DFT results

Calculations on Ba2CuS3 in Immm with r2SCAN yield a calculated energy band gap of 0.0 eV.